DFT results

reaction Al(CH3)3* → Al(CH3)2* + CH3* on Al-terminated RuAl(100) precovered with 2.5 acac per nm², 1.61 nm² cell, acac: acetylacetonate
functional: rev-vdW-DF2
remark: this method missed its lab check on clean surfaces' barriers
reverse activation energy relative to the separately adsorbed products: 1.30 eV